First-principles data

monoclinic InHCl₂ (P2₁/m)
functional: BEEF-vdW
calculated min. direct gap: 2.965 eV